Calculated properties

According to HISS, the (11-20) surface of La2NiTiO6 (space group R-3) (8.3 Å film) (remark: not the ground state) has a largest single-site spin moment (m_max) of 1.755 μ_B. At the DFT-LDA level, a two-dimensional structure of GeBiGaTe₄ (space group R3m, no. 160) (1 monolayer) (remark: doubtful) shows a vacuum work function of 4.92 eV.